First-principles data

Within r2SCAN, for the best-conducting or the mean polarisation, LiMgCd (P3m1) is found to have a lowest plasmon energy ħω_p (highest-conductivity or averaged polarization) of 9.86 eV. Within r2SCAN, for the best-conducting or the mean polarisation, HfMoSi (Pnma) is found to have a lowest plasmon energy ħω_p (highest-conductivity or averaged polarization) of 20.93 eV.